amorphous SiO2 with 4.1×10¹⁴ OH/cm², reaction O-H* + MoOCl4 → O-MoOCl3* + HCl at a full inhibitor layer of acetic acid (bound by AcOH + OH* → C2H3O2* + H2O; 3.4 per nm²), 1.45 nm² cell, gas at 10 Pa / transition-state theory on r2SCAN+rVV10 (remark: not checked against measurements; an unconfirmed saddle; one patch of a glass that a learned potential made; the separated products may be too high; the slab has a lower form; with estimated vibrations) / base-10 logarithm of the per-site net rate in s⁻¹ at 250 °C, assuming no competing reactions: -15.2 / base-10 logarithm of the per-site net rate in s⁻¹ at 400 °C, assuming no competing reactions: -12.1 / base-10 logarithm of the per-site net rate in s⁻¹ at 550 °C, assuming no competing reactions: -10.0
clean (0001) facet of Ru, reaction Ru(EtCp)2 → C14H17Ru* + H* (by C-H scission; Ru(EtCp)2 = bis(ethylcyclopentadienyl)ruthenium) at a full inhibitor layer of bis(dimethylamino)dimethylsilane (bound by SiMe2(NMe2)2 → SiC6H17N2* + ½ H2; 1.9 per nm²), less one molecule per cell,, 1.57 nm² cell, gas at 10 Pa / transition-state theory on r2SCAN+rVV10 (remark: not checked against measurements; an unconfirmed saddle; assumes that the H is carried off; with estimated vibrations) / base-10 logarithm of the per-site net rate in s⁻¹ at 150 °C, assuming no competing reactions: 4.2 / base-10 logarithm of the per-site net rate in s⁻¹ at 250 °C, assuming no competing reactions: 4.1 / base-10 logarithm of the per-site net rate in s⁻¹ at 350 °C, assuming no competing reactions: 4.1
amorphous Si3N4 with 4.3 NH2 and 4.3 NH per nm², reaction [C2H3O2]* + MoOF4 → F* + [C2H3O2]MoOF3 at a full inhibitor layer of acetic acid (bound by AcOH + NH2* → C2H3O2* + NH3; 4.3 per nm²), less one molecule per cell,, 1.16 nm² cell, gas at 10 Pa / transition-state theory on HSE06-D3(BJ)//r2SCAN+rVV10 (remark: not checked against measurements; from a constrained structure, not a true saddle; its edge-sharing tetrahedra may be unusually reactive; one patch of a glass that a learned potential made; the slab has a lower form; with estimated vibrations) / base-10 logarithm of the per-site net rate in s⁻¹ at 250 °C, assuming no competing reactions: -7.6 / base-10 logarithm of the per-site net rate in s⁻¹ at 400 °C, assuming no competing reactions: -5.9 / base-10 logarithm of the per-site net rate in s⁻¹ at 550 °C, assuming no competing reactions: -4.8
clean (110) facet of W, reaction MoCl5 → MoCl4* + Cl* at a full inhibitor layer of acetic acid (bound by AcOH → C2H3O2* + ½ H2; 7.4 per nm²), less one molecule per cell,, 1.48 nm² cell, gas at 10 Pa / transition-state theory on rev-vdW-DF2//r2SCAN+rVV10 (remark: not checked against measurements; a product has no bond to the surface, and might desorb; each molecule is taken to wait as the bound ion; the adsorbed precursor is ionized, so this holds only at about one per cell; the inhibitors move aside, over an unknown barrier; the product can fall back, so it assumes a further step that takes 1 s; with estimated vibrations) / base-10 logarithm of the per-site net rate in s⁻¹ at 250 °C, assuming no competing reactions: -4.1 / base-10 logarithm of the per-site net rate in s⁻¹ at 400 °C, assuming no competing reactions: -4.8 / base-10 logarithm of the per-site net rate in s⁻¹ at 550 °C, assuming no competing reactions: -6.4
amorphous HfO2 with 6.7 OH per nm², reaction [C4H10O3P]H* + Hf(MeCp)2Me(OMe) → [C4H10O3P]Hf(MeCp)2(OMe)* + CH4 (Hf(MeCp)2Me(OMe) = methoxo(methyl)bis(methylcyclopentadienyl)hafnium) at a full inhibitor layer of butylphosphonic acid (bound by BuPO3H2 + OH* → PC4H10O3* + H2O; 3.3 per nm²), 1.19 nm² cell, gas at 10 Pa / transition-state theory on ωB97M-V//r2SCAN+rVV10 (remark: not checked against measurements; one patch of a glass that a learned potential made; other bonds change too; with estimated vibrations) / base-10 logarithm of the per-site net rate in s⁻¹ at 150 °C, assuming no competing reactions: -3.1 / base-10 logarithm of the per-site net rate in s⁻¹ at 250 °C, assuming no competing reactions: -3.0 / base-10 logarithm of the per-site net rate in s⁻¹ at 350 °C, assuming no competing reactions: -2.9
amorphous Al2O3 with 7.2 OH per nm², reaction OH* + MeSH → SMe* + H2O (MeSH = methanethiol), 1.11 nm² cell, gas at 10 Pa / transition-state theory on optB88-vdW//r2SCAN+rVV10 (remark: r2SCAN+rVV10 missed its lab check on sticking probabilities; no saddle was found; one patch of a glass that a learned potential made; the product isn't quite the equation's; the slab has a lower form) / base-10 logarithm of the per-site net rate in s⁻¹ at 150 °C, assuming no competing reactions: -6.1 / base-10 logarithm of the per-site net rate in s⁻¹ at 250 °C, assuming no competing reactions: -4.8 / base-10 logarithm of the per-site net rate in s⁻¹ at 350 °C, assuming no competing reactions: -3.8 / base-10 logarithm of the per-site net rate in s⁻¹ at 450 °C, assuming no competing reactions: -3.1